Task: estimate the r²SCAN result for a (11-20)-oriented surface of CdBaOS (space group P6_3mc) (d_slab = 6.3 Å).
Answer: surface energy per unit area 0.61 J m-2

Q: What does r²SCAN give for GaTaSc (space group P4/nmm)?
A: The DOS near EF (about ±0.2 eV) is 0.400 states/eV per atom.

Q: What does LDA give for a neutral P vacancy (site 6 of 6) in InAl3B2P6 (space group P3m1) (36-atom cell)?
A: The computed widest band gap in the vicinity of the Fermi level is 0.387 eV and the computed energy separation between the highest filled and lowest empty states is 0.017 eV.

Task: estimate the HISS result for a (110) film of RuIr8 (about 12 Å thick ({100} on the underlying cubic axes), with Ni for the outermost Ir).
Answer: vacuum work function 4.71 eV

Q: What does LDA give for a (110)-oriented surface of Pt4Mo5 (space group I4/mmm) (d_slab = 5.9 Å)?
A: The vacuum work function is 4.48 eV.

Q: What does SOGGA11 give for Rh8W3V (space group C2/m) (remark: doubtful: it includes the strain energy of another functional's geometry)?
A: The enthalpy of mixing ΔH_mix from the I4/mmm end members WRh2 and VRh2 is -0.555 meV per atom.

Q: What does r²SCAN give for AuNi2Ta (space group Fmmm)?
A: The computed band gap is 0.00 eV.

Q: What does PBEsol give for GaRh2V (space group P4/mmm)?
A: The ΘD (elastic) is 455.8 K.